DFT results

Q: What does PET-OMAD-S (machine-learned potential) give for La2OsRhSi4 (Amm2)?
A: The bulk modulus B_0 is 119 GPa.

Q: What does optB88-vdW give for C3H5AuClN (P21/m) (at 0.5 GPa)?
A: The calculated energy gap is 3.3 eV.